Computed values

[r²SCAN+rVV10] Mg(0001)/Sr-terminated SrHfO3(010) (orthorhombic perovskite type) stack (remark: this method failed a lab check: a work of adhesion's change between two substrates): ideal work of separation = 0.74 J/m², metal–substrate work of adhesion Wa (not exceeding 2σ_metal) = 0.74 J/m², equilibrium wetting angle θeq = 83 degrees